Computed values

| compound | symmetry | system | functional | remark | result |
|---|---|---|---|---|---|
| rock-salt lanthanum monoselenide | - | - | DFT (LDA) | - | density of electronic states g(E) within roughly 0.2 eV on either side of the Fermi level 0.501 states/eV per atom; Fermi velocity averaged over the Fermi surface 8.413 10⁵ m/s; Hill-averaged shear modulus G_H 33.31 GPa; Young's modulus (Voigt–Reuss–Hill average) 88.19 GPa; elastic stiffness coefficient c11 208.8 GPa; elastic stiffness coefficient c12 20.82 GPa |
| Pt2GeSi | Pmn21 | -1.5% biaxial strain in the (010) plane | DFT (PBE) | doubtful: the k-mesh, or the interpolation on it, may be too coarse | density of electronic states g(E) within roughly 0.2 eV on either side of the Fermi level 0.254 states/eV per atom |
| WReS2Se2 | P3m1 | - | r2SCAN+D3(BJ) | - | density of electronic states g(E) within roughly 0.2 eV on either side of the Fermi level 0.603 states/eV per atom |
| Ag (silver) | Im-3m | - | r2SCAN+D3(BJ) | - | density of electronic states g(E) within roughly 0.2 eV on either side of the Fermi level 0.269 states/eV per atom; Fermi velocity averaged over the Fermi surface 14.42 10⁵ m/s; elastic stiffness coefficient c11 104.9 GPa; elastic stiffness coefficient c12 114.6 GPa; elastic stiffness coefficient c44 63.81 GPa |
| PdAu | R-3m | +2.25% biaxial strain in the (0001) plane | DFT (PBEsol) | - | density of electronic states g(E) within roughly 0.2 eV on either side of the Fermi level 0.673 states/eV per atom; Fermi velocity averaged over the Fermi surface 4.805 10⁵ m/s; elastic strain energy 12.27 meV per atom; average in-plane normal stress (+ tensile, − compressive) 5.273 GPa |
| Ag4CuAl5 | P-6m2 | -0.75% uniaxial strain along [0001] | DFT (PBEsol) | - | density of electronic states g(E) within roughly 0.2 eV on either side of the Fermi level 0.262 states/eV per atom; σ_uniaxial (tensile > 0) -1.318 GPa |
| TaSnS3Se | - | sheet, +4% biaxial strain in its plane | rSCAN | - | density of electronic states g(E) within roughly 0.2 eV on either side of the Fermi level 0.317 states/eV per atom |
| WMo | Cmmm | - | optB88-vdW | - | density of electronic states g(E) within roughly 0.2 eV on either side of the Fermi level 0.540 states/eV per atom; Fermi velocity averaged over the Fermi surface 8.184 10⁵ m/s |
| TiMo3N4 | P2/m | -0.8% biaxial strain in the (001) plane | DFT (PBEsol) | - | density of electronic states g(E) within roughly 0.2 eV on either side of the Fermi level 0.402 states/eV per atom; elastic strain energy 3.023 meV per atom; average in-plane normal stress (+ tensile, − compressive) -5.944 GPa |
| Fe2CoNiB2 | Fmm2 | +2.25% biaxial strain in the (001) plane, other dimensions held | RPBE | - | density of electronic states g(E) within roughly 0.2 eV on either side of the Fermi level 0.933 states/eV per atom; spin polarization near the Fermi level -38.05 %; maximum local spin moment 1.849 μB |
| Ce4AuZnCu2 | Pmmm | - | PW91 | - | density of electronic states g(E) within roughly 0.2 eV on either side of the Fermi level 2.278 states/eV per atom |
| KSbO2S | P4mm | - | DFT (PBEsol) | doubtful | density of electronic states g(E) within roughly 0.2 eV on either side of the Fermi level 0.303 states/eV per atom |